Simulation summary

HSE06 on r²SCAN geometries run on low-density amorphous InGaZnO4 (5.24 g/cm³), O atom (bonded to 2 In, 1 Ga and 1 Zn; 3.59 Å from the defect) at interstitial H (charge -1; as a hydroxyl; nearest metals Ga at 2.6 Å, In at 2.7 Å, In at 2.7 Å, In at 2.9 Å and Zn at 3.0 Å) (remark: such values missed their lab check; a learned potential made the glass; metals trap two of the electrons, and in HSE06 such forms are almost never as stable as charge +1; includes a lasting rearrangement of the glass) finished: oxygen-17 quadrupolar coupling C_Q = -2.27 MHz
DFT-LDA run on Ca+Zr co-substituted Al0.75Sc0.25N in the zinc blende structure (cation site fractions: Ca 4.17%, Zr 4.17%), zero external stress, random alloy modelled by one Al32Sc12Zr2Ca2N48 SQS (remark: not checked against measurements) finished: energy above the wurtzite phase = 122.6 meV per formula unit
r²SCAN-D4//PBE0-D3(BJ) run on gas-phase reaction SF6 → SF5 + F (remark: not checked against measurements) finished: bond dissociation enthalpy at 298 K = 407.2 kJ/mol
r2SCAN meta-GGA run on amorphous multicomponent oxide with In, Ga and Zn cations in a mole ratio of 2:1:3, H atom (neighbours Zn at 1.61 Å (which has 3 O), Zn at 1.74 Å (4 O), Zn at 1.88 Å (4 O); nearest O at 2.17 and 2.47 Å) at interstitial H (charge 0; as H on metal; nearest metals Zn at 1.6 Å, Zn at 1.7 Å, Zn at 1.9 Å, Zn at 3.2 Å and Zn at 3.2 Å) (remark: a learned potential made the glass; the structure isn't a minimum in HSE06; this form is never the stable one in HSE06) finished: A_iso(¹H) = 437 MHz, A_min(¹H) (hyperfine principal value of smallest magnitude) = 435 MHz, intermediate-magnitude principal value of the ¹H hyperfine tensor = 435 MHz, strongest principal hyperfine coupling to the hydrogen-1 nucleus = 440 MHz
HSE06-D3(BJ)//r²SCAN+rVV10 run on Si(100)-(2×1), with one Cl on each dimer atom, etch step (*Si)2(*SiCl)Si• + COF2(g) → (*Si)2(*SiCl)SiF + COF(g) (the dangling bond taking F from COF2), 1.18 nm² cell (remark: not checked against measurements) finished: E_rxn (non-interacting products minus non-interacting reactants) = -0.28 eV, ΔE (separated reactants → adsorbed products) = -0.43 eV, desorption energy of the gas-phase product = 0.15 eV
DD-RSH-CAM run on quartz (silicon(IV) oxide) (P3221), As(i) defect (remark: a lower state may be missing; this method missed its lab check on levels) finished: zero-phonon energy for electron capture at a centre of charge +1 = 5.80 eV, Franck–Condon shift for electron capture at charge +1 = 1.74 eV, average phonon energy for electron capture in charge state +1 = 61 meV, classical electron capture barrier ΔEb (initial charge +1) = 2.37 eV, emission peak energy for radiative electron capture in charge state +1 = 4.06 eV, emission linewidth at room temperature for electron capture by the +1 charge state = 0.84 eV
RPBE run on LiPd (P-6m2) (remark: not checked against measurements) finished: EPC constant λ = 0.108, transport electron-phonon coupling constant λtr along a = 0.0958, transport electron-phonon coupling constant λtr along c = 0.0947, logarithmic mean phonon energy, ω_log = 15.3 meV
harmonic transition-state theory on optB88-vdW//rev-vdW-DF2 run on acac* + CH3OH* → Hacac* + CH3O* on Rh(211), Hacac: acetylacetone (enol), acac: acetylacetonate (remark: the same calculation in rev-vdW-DF2 missed its lab check on barriers) finished: base-10 logarithm of the per-site forward rate constant in s⁻¹ at 200 °C and unit coverages = 9.2, base-10 logarithm of the per-site forward rate constant in s⁻¹ at 300 °C and unit coverages = 9.6, base-10 logarithm of the per-site forward rate constant in s⁻¹ at 400 °C and unit coverages = 9.9, common logarithm of the rate constant of the back reaction in s⁻¹ per site, at 300 °C and unit coverages = 8.7
PBEsol (partly with r²SCAN force constants) + T-matrix and Boltzmann transport run on 3C-carborundum, Mg(Si) defect, [defect] = 1×10²⁰ cm⁻³, q = -2, ignoring scattering from mobile carriers (remark: the same calculation in r2SCAN missed its lab check on dopants that give free carriers; the defect's scattering is probably a little low; may not be converged in the phonon mesh) finished: phonon thermal conductivity degradation (T = 300 K) = 34 %, extra thermal resistivity at room temperature = 1.1 m K/kW
PBEsol (partly with r²SCAN force constants) + T-matrix and Boltzmann transport run on zinc-blende gallium monoarsenide (F-43m), Ba(Ga) defect, charge state -1, off-center Ba, free-carrier scattering neglected (remark: the same calculation in r2SCAN missed its lab check on dopants that give free carriers; the defect's scattering is probably a little low; from a small supercell, whose images affect the defect strongly; rough, as an atom is too loosely held to be harmonic) finished: κph (T = 300 K, n_def = 1 × 10¹⁷ cm⁻³) = 35.7 W m-1 K-1, phonon heat conductivity for 1 × 10¹⁸ defects per cubic centimetre at room temperature = 34.2 W m-1 K-1, phononic thermal conductivity at room temperature with 1 × 10¹⁹ defects per cubic centimetre = 26.1 W m-1 K-1, phonon thermal conductivity at room temperature and a defect density of 1 × 10²⁰ cm⁻³ = 11.5 W m-1 K-1, κ_lat(300 K) at a defect concentration of 1×10²¹ cm⁻³ = 2.98 W m-1 K-1
r2SCAN meta-GGA run on Te-doped 3C-SiC (F-43m) with 3.7% of the Si sites substituted (1.8×10²¹ cm⁻³), non-SOC calculation, ordered array of charge-neutral dopants, undoped r2SCAN cell parameters, dopant point group -43m (remark: the same calculation in HSE06 missed its lab check; another form is close in energy, and other methods may prefer it; the Fermi level is uncertain) finished: EF relative to the VB edge = 2.605 eV
r²SCAN+rVV10 run on SiF4 adsorbed on bare rutile TiO2(110), coverage 0.87 per nm², intact (remark: at best metastable, as a reacted form is lower in r2SCAN+rVV10) finished: minimum F-Ti distance between adsorbate F and surface Ti = 2.44 angstrom, maximum change in Si–F bond length upon adsorption = 0.019 angstrom
CCSD(T)//ωB97X-D3(BJ) run on gas-phase ion-pair formation e⁻ + GaMeI → GaMe⁺ + I⁻ + e⁻ (remark: not checked against measurements) finished: thermochemical threshold Eth(0 K) = 6.56 eV
RPBE run on W2N (I41/amd) (remark: not checked against measurements; the phonons aren't converged; the lattice has imaginary phonons at 295 K in one or more functionals) finished: a-axis ρ₀λ figure of merit in the constant-mean-free-path approximation = 7.99 ×10⁻¹⁶ Ω m², ρ₀λ product along c (constant mean free path approximation) = 9.79 ×10⁻¹⁶ Ω m², (ρ₀λ)_avg, average over transport directions, constant mean free path = 8.52 ×10⁻¹⁶ Ω m²
RPBE + dilute-defect thermodynamics run on tantalum disilicide (TaSi2) (P6222), Ta(i) defect (remark: not checked against measurements; may not be converged with the cell's size) finished: low-temperature effective formation energy at exact stoichiometry = 6.64 eV
PBEsol ΔSCF on r²SCAN+rVV10 geometries run on bare NiSi(010), in the setting Pnma, whose b is the shortest axis, surface Ni atom (bonded to H and 5 Si, and to Si of the adsorbate; 0.2 Å above the adsorbate-free surface's top heavy atom) beside intact adsorbed SiH2(NMe2)2, coverage 0.89 per nm² (remark: its lab check passed, but had no case like this; the thin slab distorts; the surface is metastable, as it has a lower form; its calibration, in a metal, may not carry over) finished: binding energy of the Ni 2p3/2 photoemission line (zero at the Fermi level, calibrated using one measured line) = 853.21 eV
ωB97M-V//r²SCAN+rVV10 run on hydroxylated α-Al2O3(0001), with 15.3 bridging OH per nm², reaction O-AlEt2* + H2O → O-AlEt(OH)* + C2H6 (co-reactant's ligand exchange; following O-H* + AlEt3 → O-AlEt2* + C2H6; the grafted Al is bonded to one O and one OH of the surface), 1.37 nm² cell (remark: r2SCAN+rVV10 missed its lab check on barriers) finished: ΔE‡ (from the adsorbed state) = 0.77 eV, saddle-point energy relative to the separated reactants = 0.13 eV, reverse activation energy from the adsorbed products = 2.17 eV
scalar-relativistic PBE0 run on Ti–Cs pair (neutral atoms, isolated), lowest-lying state found, classical elastic scattering, repulsive part of the interaction, vs. relative kinetic energy (remark: not checked against measurements) finished: σMT(E = 100 eV) = 4.89 Å², σMT(E = 300 eV) = 2.95 Å², σMT(E = 1000 eV) = 1.49 Å², σMT(E = 3000 eV) = 0.764 Å²
r2SCAN meta-GGA run on substitutional N on the O site in amorphous Ga-Zn-O (Ga:Zn = 2:1), O site originally coordinated by three Ga at 1.87, 1.90 and 1.94 Å, Fermi level at the CBM, relative to ½N2 and ½O2 (remark: a learned potential made the glass; not checked against measurements, and a related check on crystals missed; a single hole may be bound too weakly; one site in one model) finished: E_form, charge state 0 = 4.24 eV
ωB97M-V/SMD//B3LYP-D4 run on hydrolytic cleavage of the Ge-Ge bond of GeH2(GeH3)-GeH3 in liquid water (cluster model for Ge), adduct-free direct route in pure H₂O, 3 explicit waters in addition to the reactants (remark: this method missed its lab check; no saddle was found, so a constrained structure stands in for it) finished: Gibbs free energy of the first transition state (Ge-O bond formation and Ge-Ge bond cleavage) relative to the separated reactants at 25 °C = 168.8 kJ/mol
r2SCAN meta-GGA run on single Si vacancy in the near-interface region of HfO2 on (001)-oriented Si, 3.1 Å inside the Si from Si/HfO2 interface 1 (top (001) face of Si), site with 4 bonds to Si (remark: one site in one model; one charge is only metastable; includes a wider rearrangement of the stack; the same calculation in HSE06 missed its lab check) finished: ε(0/-1) − E_VBM, Si = 0.81 eV, ε(0/-2) − E_VBM, Si = 0.79 eV
r²SCAN on PBEsol geometries run on tungsten silicide (WSi2) (I4/mmm), randomly distributed C_Si substitutional defects, Si-site fraction 9%, overall site fraction 5.8/100 (remark: many defects may have changed form on relaxing; some light atoms bonded to each other) finished: density of states at the Fermi level = 0.15 states/(eV atom)
r²SCAN+rVV10 with PBEsol's Born charges and ε∞ run on rutile TiO2 with 2 Sc for Ti and 1 Mo for Ti in 8 formula units, lowest arrangement found, stress-free, space group Imm2, the ideal rutile cell's axes a ≤ b, single domain at 0 K and fixed strain (remark: this method missed its lab check; the cell is polar, so this may be a frozen ferroelectric's response; undoped rutile TiO2 comes out much too soft) finished: mean static dielectric constant ε0 = 52.2, εs along a = 53.6, total (electronic + ionic) dielectric constant along b = 53.6, static k value in the c direction = 49.3
HISS run on wurtzite gallium mononitride, As(N)-v(Ga) pair, total spin moment of 0 μB in the -1 charge state and 1 μB in the -2 charge state (remark: the same atoms are lower as another defect; one charge is never the lowest (negative U); this method missed its lab check) finished: (−/2−) double acceptor level above the valence band = 2.69 eV, (−/2−) double acceptor level below the conduction band = 1.36 eV
PBEsol on rescaled r²SCAN geometries run on scandium trialuminide (Al3Sc) (Pm-3m), unsupported 0.71-nm-thick nanosheet with (111) faces, made, 3-layer slab at 300 K, current in the [10-1] direction (remark: not checked against measurements) finished: ballistic Landauer conductance per unit width at μ − EF = -0.2 eV = 4.85 G₀/nm, ballistic Landauer conductance per unit width at μ − EF = -0.1 eV = 2.70 G₀/nm, ballistic Landauer conductance per unit width at μ − EF = +0.1 eV = 4.53 G₀/nm, ballistic Landauer conductance per unit width at μ − EF = +0.2 eV = 5.22 G₀/nm
ωB97M-V/C-PCM//B3LYP-D4 with no outer waters run on the aqueous equilibrium [As(OH)3] + C4H6O6 ⇌ [As(C4H4O6)(OH)] + 2 H2O, ligand, in any protonation state: L-tartrate (remark: not checked against measurements, and ωB97M-V/SMD's mean absolute error on binding constants is 8.1 log units) finished: logarithm of the equilibrium constant (log_10 K) at 25 °C = 0.3
ωB97M-V/SMD//B3LYP-D4 run on the aqueous cleavage of the Sc-O bond of Sc(OH)F(H2O)-OSc(OH)2(H2O) (a cluster model of Sc2O3) by F⁻, 3 further explicit waters, etchant at 1 mol/L, a path on which the metal first binds the new group (remark: this method missed its lab check; the metal has fewer neighbors than in many solids, so may react far more easily than its film; the metal may hold too few waters; ωB97M-V's barriers on metals are below measured ones; forms with a further bridge, which can be much lower, were left out) finished: gas-phase electronic component of the free-energy barrier at 25 °C = 48.5 kJ/mol, ΔΔG‡_solv (continuum model, 25 °C) = -0.4 kJ/mol, contribution of the zero-point energy change to the free energy of activation at 25 °C = -0.1 kJ/mol, thermal enthalpy contribution to ΔG‡ at 25 °C = -3.9 kJ/mol, ΔG‡ − ΔH‡ at 25 °C (entropic term, −TΔS‡) = 8.3 kJ/mol
r²SCAN+rVV10 run on coherently strained Os film on a MoS2 monolayer, 3 atomic layers finished: work function = 4.54 eV, nearest-neighbour distance between first-layer atoms and substrate S atoms = 2.30 angstrom, atoms-in-molecules (AIM) charge per atom of the first layer = 0.06 e, unsigned Hirshfeld spin moment per atom in the outermost layer = 0.00 μ_B, d-band center of the topmost atomic layer (EF = 0) = -1.45 eV
r²SCAN with half a core hole run on amorphous In-Ga-Zn oxide (In:Ga:Zn = 3:1:2), O atom (neighbours Ga at 1.86 Å (which has 4 O), Ga at 1.96 Å (4 O), In at 2.27 Å (5 O), In at 2.57 Å (6 O); 2.08 Å from the defect) at an O vacancy (charge 0; the missing O was bonded to 1 In, 2 Ga and 1 Zn; nearest metals In at 1.7 Å, Ga at 2.0 Å, Zn at 2.1 Å, Ga at 2.2 Å and In at 3.7 Å), 1 eV broadening, energy scale calibrated to ZnO's measured peak (remark: not checked against measurements; a learned potential made the glass; it may ionize in a larger cell) finished: oxygen K-edge photoabsorption cross section at peak 1 of 3 = 1.13 Mb, O K-edge absorption cross section at the 2nd of 3 peaks = 0.95 Mb, O K-edge XANES peak cross-section (peak 3 of 3) = 0.74 Mb
PBE0-D3(BJ) run on the gas-phase reaction SiI3N(CH3)2 → CH3NCH2 + SiHI3 (remark: the same calculation in ωB97M-V missed its lab check on main-group barriers) finished: Eyring activation enthalpy at 298 K (single step) = 285.0 kJ/mol, ΔS‡(298 K, 1 bar), single step = -1 J/(mol K)
PBEsol on r²SCAN geometries run on titanium(III) nitride (TiN) (Fm-3m), Fe(Ti) defect, Δμi ≤ 0 and vacancy E_f ≥ 0 as the only bounds on the rich limits, no limits from other compounds (remark: not checked against measurements) finished: Fe impurity formation energy in the Ti-rich limit, referenced to bulk Fe = 2.95 eV, Fe impurity formation energy in the N-rich limit, referenced to bulk Fe = 0.41 eV
scalar-relativistic CCSD(T) run on O–F pair (neutral atoms, isolated), b = 0 trajectory on the lowest electronic state found, as a function of relative translational energy (remark: not checked against measurements) finished: internuclear separation at closest approach for E = 3000 eV = 0.1465 angstrom